Simulation summary

[ωB97X-D3(BJ)] gaseous MnO(OH), name: hydroxooxomanganese: zero-point energy = 0.363 eV